Computed values

According to r²SCAN, the recoil ejection of F from the surface of Si(100)-(2×1), with one H on each dimer atom, then modified (H replaced by F: 5.1 per nm²) (kick along the outward normal to the F atom, which has 1 F-Si bond to the surface and is outermost, 1.18 nm² cell at 0 K) (remark: this method missed its lab check on differences between elements' cohesive energies) has a neutral F removal energy at frozen geometry of 5.74 eV. At the HSE06 on r2SCAN geometries level, an O atom (bonded to 2 In and 1 Zn; 2.87 Å from the defect) at interstitial H (charge -1; as H on metal; nearest metals Zn at 1.8 Å, In at 1.8 Å, In at 2.6 Å, In at 3.2 Å and Ga at 3.3 Å) in a-InGaZnO<sub>4</sub> (remark: such values missed their lab check; a learned potential made the glass; usually not the lowest form at this charge; includes a lasting rearrangement of the glass) shows a ¹⁷O QCC (C_Q) of 4.20 MHz. At the transition-state theory on rev-vdW-DF2 on r2SCAN+rVV10 geometries level, one He atom in amorphous SiOC (9 at.% C, no H, modeled as Si<sub>42</sub>C<sub>10</sub>O<sub>64</sub>) (remark: not checked against measurements; the glass is a bond-switching model; uncertain by an order of magnitude or more; a real film may be far more permeable; in some cells the top is approximate, as no saddle converged) shows a log₁₀[P/(mol m⁻¹ s⁻¹ Pa⁻¹)] for the dilute gas at 25 °C, 5-cell median of -15.8, a log₁₀[P/(mol m⁻¹ s⁻¹ Pa⁻¹)] for the dilute gas at 200 °C, 5-cell median of -14.7, a log₁₀[P/(mol m⁻¹ s⁻¹ Pa⁻¹)] for the dilute gas at 400 °C, 5-cell median of -14.1 and a log₁₀[P/(mol m⁻¹ s⁻¹ Pa⁻¹)] for the dilute gas at 900 °C, 5-cell median of -13.5. According to rev-vdW-DF2//r2SCAN+rVV10, the etch step *Pt + *Cl → PtCl(g) (the Pt is an adatom, and takes Cl from the terrace) on Pt(111) with 0.9×10¹⁴ Cl/cm² on its terrace (surface unit cell of 1.07 nm²) (remark: not checked against measurements; its electronic state is in doubt) has a reaction energy to the adsorbed products, before desorption of -0.45 eV and a reaction energy, final state the adsorbed product in its most stable form found of -0.68 eV. At the optB88-vdW//rev-vdW-DF2 level, an adlayer of NH on Al-terminated NiAl(100) (1.0 nm² cell) (remark: not checked against measurements; the surface itself rearranges; lies above a mixture of thinner and denser layers in rev-vdW-DF2; may be far too high, as forms that rebuild the surface were set aside) shows a mean formation energy per adsorbate at 10.0 per nm², against NH<sub>3</sub>(g) and H<sub>2</sub>(g) of -1.25 eV. According to optB88-vdW//rev-vdW-DF2, γ-TiAl(110) (Al termination) with a NH<sub>2</sub> adlayer (1.37 nm² surface supercell) (remark: not checked against measurements; at best metastable in rev-vdW-DF2; a forced packing, past saturation) has a mean formation energy per adsorbate at 17.5 per nm², against NH<sub>3</sub>(g) and H<sub>2</sub>(g) of -0.12 eV. At the r2SCAN+rVV10//rev-vdW-DF2 level, the reaction cyclo[C(CH2CH3)CH2CH2CH2CH]* → cyclo[C(CH2CH3)CH2CH2CHCH]* + H* on Ni/Si-terminated NiSi(010) (axes b < a < c) (remark: the same calculation in rev-vdW-DF2 missed its lab check) shows an activation energy from the adsorbed reactant of 1.31 eV and a TS energy vs. gas-phase reactant of -0.96 eV. According to B3LYP-D4/C-PCM with no outer waters, aqueous [Au(CH3N5)(OH)(H2O)2]²⁺ (square planar, singlet, ligand bound by 1 ring N, protonated at ring N; ligand, in any protonation state: 5-aminotetrazolate) has an Au–N_ring bond distance of 1.993 angstrom, a d(Au–OH) of 1.950 angstrom, a length of the shortest Au–OH₂ bond of 2.043 angstrom and a longest Au–OH2 bond length of 2.074 angstrom.